Computed values

rev-vdW-DF2 predicts that the band of the skeletal bend at N bonded to two C and two Ru (mixed with the rock of CH3 bonded to N; symmetric Ru-N stretch of N bonded to two C and two Ru; the higher in wavenumber of 2 such; one mode per cell) at the reacting site after the step SiMe3* → SiMe2* + Me* (earlier: SiMe3(NMe2) dissociates at its bond to NMe2) on clean Ru(0001) surface (supercell cross-section 1.0 nm²) (remark: not checked against measurements; the product may have lower forms) has an infrared intensity per cell for polarization perpendicular to the surface of 0.0 km/mol.
r²SCAN+rVV10 gives the band of the O-H stretch of weakly hydrogen-bonded OH bonded to Hf and Si (one mode per cell) at the reacting site after the step Ta-O-H* + HfCl4 → Ta-O-HfCl3* + HCl (earlier: TaCl5 binds at O-H and loses Cl as HCl, then H2O replaces the grafted group's Cl with OH, releasing HCl (four times)) on alpha-cristobalite SiO2 (101) surface carrying 4.9 × 10¹⁴ single silanols/cm² (supercell cross-section 1.6 nm²) (remark: not checked against measurements; the product may have lower forms) an infrared intensity per cell for polarization perpendicular to the surface of 62 km/mol.
PBEsol predicts that the band of the Si-B stretch of BH2 bonded to two Si (one mode per cell) at the reacting site after the step BH3(g) → BH2* + H* (at neighbouring atoms of two dimers in one row (bare Si and bare Si)) on Si(001)-(2×1):H surface (termination intact outside the sites involved) (supercell cross-section 2.4 nm²) (remark: not checked against measurements; the product may have lower forms) has an infrared intensity per cell for polarization perpendicular to the surface of 0.3 km/mol.
r²SCAN+rVV10 predicts that the band of the Hf-O stretch of O bonded to Ga and Hf (mixed with the Ga-O stretch of O bonded to Ga and Hf; one mode per cell) at the reacting site after the step HfCl4 → HfCl3* + Cl* on pristine β-Ga2O3(010) (supercell cross-section 1.4 nm²) (remark: not checked against measurements; other bonds also changed, which the equation doesn't show; the product may have lower forms) has an infrared intensity per cell for polarization perpendicular to the surface of 77 km/mol.
PBEsol predicts that the band of the bend of CH bonded to two C and Ru (mixed with the C-C stretch of CH bonded to two C and Ru; the 3rd highest in wavenumber of 6 such; 2 modes per cell) at the reacting site after the step O-H* + RuCp2 → O-Ru(C5H5)* + CpH on hydroxylated m-HfO2(-111) surface (OH coverage: 2.3 nm⁻² terminal, 2.3 nm⁻² bridging) (supercell cross-section 1.3 nm²) (remark: not checked against measurements; the product may have lower forms) has an infrared intensity per cell for polarization perpendicular to the surface of 0.0 km/mol.
r²SCAN+rVV10 predicts that the band of the bend of SH bonded to Ge (2 modes per cell) at the reacting site after the step S-H* + Hf(NMe2)4 → S-Hf(NMe2)3* + HNMe2 on SH/H-terminated Ge(100)-(2×1) (one of each per dimer, all SH on the same side of the dimer row) (supercell cross-section 1.3 nm²) (remark: not checked against measurements; the product may have lower forms) has an infrared intensity per cell for polarization perpendicular to the surface of 0.1 km/mol.
r²SCAN+rVV10 predicts that the band of the Mo-C stretch of C bonded to three Mo, O and Ru (one mode per cell) at the reacting site after the step Ru(dmbd)(CO)3 → Ru(dmbd)(CO)2* + CO* (dmbd = 2,3-dimethylbutadiene) on clean Mo(110) surface (supercell cross-section 1.1 nm²) (remark: not checked against measurements; the product may have lower forms) has an infrared intensity per cell for polarization perpendicular to the surface of 1.4 km/mol.
rev-vdW-DF2 predicts that the band of the rock of CH3 bonded to C (mixed with the C-C stretch of CH3 bonded to C; one mode per cell) at the reacting site after the step Ru(EtCp)2 → C14H17Ru* + H* (Ru(EtCp)2 dissociates at a C-H bond of an ethyl's CH3) on p(2×2)-O on Ir(111) at a quarter monolayer in fcc hollows (supercell cross-section 1.0 nm²) (remark: not checked against measurements; the product may have lower forms) has an infrared intensity per cell for polarization perpendicular to the surface of 0.2 km/mol.
PBEsol predicts that the band of the symmetric N-H stretch of NH2 bonded to Si (one mode per cell) at the reacting site after the step N-H* + Hf(NMe2)4 → N-Hf(NMe2)3* + HNMe2 on β-phase Si3N4 (0001) surface with areal densities of 6.0 NH2/nm² and 6.0 NH/nm² (supercell cross-section 1.5 nm²) (remark: not checked against measurements; the product may have lower forms) has an infrared intensity per cell for polarization perpendicular to the surface of 1.3 km/mol.
PBEsol gives the band of the O-H stretch of hydrogen-bonded OH bonded to two Al (2 modes per cell) at the reacting site before the step O-H* + (O)2HfCl2* → (O)3HfCl* + HCl (earlier: HfCl4 binds at O-H and loses Cl as HCl, then the grafted group loses Cl as HCl to another O-H) on hydroxylated α-Al2O3(0001) surface with 15.3 bridging OH groups per nm² (supercell cross-section 1.4 nm²) (remark: not checked against measurements) an infrared intensity per cell for polarization perpendicular to the surface of 130 km/mol.
r²SCAN+rVV10 predicts that the band of the umbrella of CH3 bonded to Si (3 modes per cell) at the reacting site after the step SiMe3(NMe2) → SiMe3* + NMe2* on bare Cu(100) (1.0 nm² cell) (remark: not checked against measurements; the product may have lower forms) has an infrared intensity per cell for polarization perpendicular to the surface of 1.5 km/mol.
PBEsol gives the band of the In-O stretch of OH bonded to Hf and In (mixed with the symmetric In-O stretch of OH bonded to three In; one mode per cell) at the reacting site after the step O-H* + HfCl4 → O-HfCl3* + HCl on hydroxylated bixbyite In2O3(111), with 3.4 bridging OH per nm² (1.8 nm² cell) (remark: not checked against measurements; the product may have lower forms; less sure, as it couples to atoms that were held) an infrared intensity per cell for polarization perpendicular to the surface of 17 km/mol.